DFT results

Al on Ti's site next to F on O's site in rutile TiO2 [P42/mnm] (charge -1, spin 1/2, about C1 symmetry, nucleus: Ti with 6 O at 1.98 to 2.04 Å, with the most spin) was studied in HSE06 (remark: hardly checked against measurements for such a metal; the orbital term is left out, and may be large), where its dipolar hyperfine constant T for ⁴⁷Ti (A∥ = a_iso + 2T) equals 13.6 MHz. Within PBEsol on HSE06 geometries, Ti on Hf's site next to interstitial Li in monoclinic HfO2 [P21/c] (charge 0, spin 1/2, about C1 symmetry, nucleus: Ti with 7 O at 2.02 to 2.41 Å and 1 Li at 2.31 Å, part of the defect and with the most spin) (remark: transition-metal guests' couplings missed their lab check; the orbital term is left out, and may be large) is found to have a dipolar hyperfine constant T for ⁴⁷Ti (A∥ = a_iso + 2T) of -14.6 MHz.